Simulation summary

We ran r²SCAN on Pr3ReO8 [#14] and found that its formation energy is -3.02 eV atom⁻¹.